{"compound": "V₃Cd₃Na₄O₁₂Cl", "space_group": "P4̄3n", "method": "r2SCAN meta-GGA", "formation energy [eV/atom]": -2.1}
{"compound": "TaBeB", "space_group": "P63/mmc", "method": "r2SCAN meta-GGA", "formation energy [eV/atom]": -0.7}
{"compound": "RaSiI", "space_group": "I4̄2m", "system": "nonmagnetic calculation", "method": "r2SCAN meta-GGA", "formation energy [eV/atom]": -1.2}
{"compound": "Ni₃Te₄", "space_group": "R3̄m", "method": "r2SCAN+rVV10", "formation energy [eV/atom]": -0.2}
{"compound": "CoO₂", "space_group": "Pa3̄", "method": "r2SCAN meta-GGA", "formation energy [eV/atom]": -1.0}
{"compound": "Ta₄C₃", "space_group": "P6₃/mmc", "method": "DFT (PBEsol)", "formation energy [eV/atom]": -0.7}
{"compound": "Au₂Ag₂SiSe₄", "space_group": "I222", "method": "r2SCAN+rVV10", "formation energy [eV/atom]": -0.2}
{"compound": "spinel MgRh2O4", "space_group": "Fd-3m", "method": "r2SCAN+rVV10", "formation energy [eV/atom]": -1.5}